Calculated properties

Compound & Symmetry & Functional & Result & experiment \\
\hline
kesterite Ag2ZnGeS4 & I-4 & Boltzmann equation in the hybrid HSE06 & relative coherence contribution to the lattice thermal conductivity at 300 K (BTE, HSE06) 10.00 %; κL,max/κL,min at 300 K (HSE06, BTE) 1.16; phonon thermal conductivity κph in the direction where it is lowest, from the Boltzmann equation with HSE06 at 300 K 0.99 W m⁻¹ K⁻¹; mean relative phonon linewidth at 300 K (BTE, HSE06) 4.00 %; Tr(κph)/3 at 300 K at the HSE06 level 1.1 W m⁻¹ K⁻¹ & - \\
tetragonal EuGd2S4 (europium gadolinium sulfide) & I-42d & Boltzmann equation in the hybrid HSE06 & relative coherence contribution to the lattice thermal conductivity at 300 K (BTE, HSE06) 14.46 %; mean relative phonon linewidth at 300 K (BTE, HSE06) 2.91 % & - \\
wurtzite cadmium monoxide & - & Boltzmann equation in the hybrid HSE06 & relative coherence contribution to the lattice thermal conductivity at 300 K (BTE, HSE06) 0.38 %; κL,max/κL,min at 300 K (HSE06, BTE) 1.30; phonon thermal conductivity κph in the direction where it is lowest, from the Boltzmann equation with HSE06 at 300 K 18.86 W m⁻¹ K⁻¹; mean relative phonon linewidth at 300 K (BTE, HSE06) 1.07 %; Tr(κph)/3 at 300 K at the HSE06 level 20.7 W m⁻¹ K⁻¹ & - \\
Y2SiTe & R-3m & Boltzmann equation in the hybrid HSE06 & relative coherence contribution to the lattice thermal conductivity at 300 K (BTE, HSE06) 0.48 %; average frequency-normalised phonon broadening at 300 K at the HSE06 level 0.5 % & - \\
warwickite-type MgScO(BO3) & - & Boltzmann equation in the hybrid HSE06 & relative coherence contribution to the lattice thermal conductivity at 300 K (BTE, HSE06) 12.80 %; average frequency-normalised phonon broadening at 300 K at the HSE06 level 3.1 %; direction-averaged lattice thermal conductivity κ_lat at 300 K from the HSE06 phonon BTE 5.26 W m⁻¹ K⁻¹ & - \\
tetragonal Al2GeTe & I-42d & Boltzmann equation in the hybrid HSE06 & relative coherence contribution to the lattice thermal conductivity at 300 K (BTE, HSE06) 0.63 %; κL,max/κL,min at 300 K (HSE06, BTE) 1.07; phonon thermal conductivity κph in the direction where it is lowest, from the Boltzmann equation with HSE06 at 300 K 21.42 W m⁻¹ K⁻¹; mean relative phonon linewidth at 300 K (BTE, HSE06) 0.74 %; direction-averaged lattice thermal conductivity κ_lat at 300 K from the HSE06 phonon BTE 22.48 W m⁻¹ K⁻¹; κl,avg (HSE06, T = 300 K, grain size 20 nm) 3.42 W m⁻¹ K⁻¹ & - \\
monoclinic BaSr2Y2Cu2PtO10 & Cm & Boltzmann equation in the hybrid HSE06 & relative coherence contribution to the lattice thermal conductivity at 300 K (BTE, HSE06) 24.78 %; mean relative phonon linewidth at 300 K (BTE, HSE06) 4.03 % & - \\
orthorhombic La4PtTe3 (lanthanum platinum telluride) & Cmmm & Boltzmann equation in the hybrid HSE06 & relative coherence contribution to the lattice thermal conductivity at 300 K (BTE, HSE06) 6.95 %; mean relative phonon linewidth at 300 K (BTE, HSE06) 1.90 % & - \\
tetragonal CuIn2AsTe2 & I-4m2 & Boltzmann equation in the hybrid HSE06 & relative coherence contribution to the lattice thermal conductivity at 300 K (BTE, HSE06) 0.83 %; κL,max/κL,min at 300 K (HSE06, BTE) 1.53; κL along the lowest-κL direction (HSE06, 300 K) 5.93 W m⁻¹ K⁻¹; mean relative phonon linewidth at 300 K (BTE, HSE06) 1.36 %; direction-averaged lattice thermal conductivity κ_lat at 300 K from the HSE06 phonon BTE 8.04 W m⁻¹ K⁻¹ & - \\
monoclinic Te2O5 (tellurium pentoxide) & P21 & Boltzmann equation in the hybrid HSE06 & relative coherence contribution to the lattice thermal conductivity at 300 K (BTE, HSE06) 3.38 %; κL,max/κL,min at 300 K (HSE06, BTE) 3.19; phonon thermal conductivity κph in the direction where it is lowest, from the Boltzmann equation with HSE06 at 300 K 2.71 W m⁻¹ K⁻¹; mean relative phonon linewidth at 300 K (BTE, HSE06) 1.50 %; Tr(κph)/3 at 300 K at the HSE06 level 6.08 W m⁻¹ K⁻¹ & - \\
orthorhombic Li2HfO3 (lithium metahafnate) & Cmmm & Boltzmann equation in the hybrid HSE06 & relative coherence contribution to the lattice thermal conductivity at 300 K (BTE, HSE06) 3.05 %; κL,max/κL,min at 300 K (HSE06, BTE) 3.33; phonon thermal conductivity κph in the direction where it is lowest, from the Boltzmann equation with HSE06 at 300 K 5.35 W m⁻¹ K⁻¹; mean relative phonon linewidth at 300 K (BTE, HSE06) 5.03 %; Tr(κph)/3 at 300 K at the HSE06 level 12.75 W m⁻¹ K⁻¹ & - \\
rocksalt ytterbium(II) telluride & - & Boltzmann equation in the hybrid HSE06 & relative coherence contribution to the lattice thermal conductivity at 300 K (BTE, HSE06) 0.55 %; κL,max/κL,min at 300 K (HSE06, BTE) 1.00; phonon thermal conductivity κph in the direction where it is lowest, from the Boltzmann equation with HSE06 at 300 K 6.97 W m⁻¹ K⁻¹; mean relative phonon linewidth at 300 K (BTE, HSE06) 1.00 %; Tr(κph)/3 at 300 K at the HSE06 level 7 W m⁻¹ K⁻¹ & thermal conductivity 2.01 W/(m K) (300 K, lattice part, approximate) \\
orthorhombic ordered In0.5Al0.5N & Pna21 & Boltzmann equation in the hybrid HSE06 & relative coherence contribution to the lattice thermal conductivity at 300 K (BTE, HSE06) 0.19 %; κL,max/κL,min at 300 K (HSE06, BTE) 1.07; phonon thermal conductivity κph in the direction where it is lowest, from the Boltzmann equation with HSE06 at 300 K 52.62 W m⁻¹ K⁻¹; mean relative phonon linewidth at 300 K (BTE, HSE06) 0.40 %; Tr(κph)/3 at 300 K at the HSE06 level 54.9 W m⁻¹ K⁻¹ & - \\
tetragonal KNaEuNbO5 & P4/nmm & Boltzmann equation in the hybrid HSE06 & relative coherence contribution to the lattice thermal conductivity at 300 K (BTE, HSE06) 13.90 %; mean relative phonon linewidth at 300 K (BTE, HSE06) 4.60 % & - \\
post-perovskite CaPtO3 & - & Boltzmann equation in the hybrid HSE06 & relative coherence contribution to the lattice thermal conductivity at 300 K (BTE, HSE06) 0.73 %; κL,max/κL,min at 300 K (HSE06, BTE) 4.11; phonon thermal conductivity κph in the direction where it is lowest, from the Boltzmann equation with HSE06 at 300 K 11.49 W m⁻¹ K⁻¹; mean relative phonon linewidth at 300 K (BTE, HSE06) 0.78 %; Tr(κph)/3 at 300 K at the HSE06 level 27.1 W m⁻¹ K⁻¹ & - \\
monoclinic LuMoO4 (lutetium molybdenum oxide) & C2/c & Boltzmann equation in the hybrid HSE06 & relative coherence contribution to the lattice thermal conductivity at 300 K (BTE, HSE06) 6.00 %; mean relative phonon linewidth at 300 K (BTE, HSE06) 2.20 % & - \\